First-principles data

Task: estimate the HSE result for Tl6WO12 (R-3).
Answer: mean atomic volume 13.5 A^3/atom

Q: What does r²SCAN give for Zr2MnCu (P4/mmm) (P4/mmm site ordering, fraction of unlike pairs = 33%)?
A: The mean atomic volume is 16.7 A^3/atom.

Q: What does evGW0@r2SCAN give for MgGe2O5 (P-1)?
A: The calculated minimum direct band gap is 5.611 eV.

Task: estimate the PET-OMat-S (machine-learned potential) result for Sc2TaMn (Imm2) (remark: without LO-TO splitting).
Answer: highest optical phonon frequency at Γ 271 cm^-1